{"compound": "Sn-substitutional Na in freestanding ML 1T-SnS₂", "method": "dielectric-dependent range-separated hybrid r2SCAN", "remark": "a further charge may be stable", "maximum stable charge state [e]": 0.00, "stable charge state, min. [e]": -2}
{"compound": "zircon-type HfSiO₄", "system": "Bi incorporated on the Hf sublattice (Bi_Hf)", "method": "DFT-HSE06", "remark": "this method missed its lab check", "most positive stable charge state [e]": 1, "lowest charge state that is stable [e]": -1}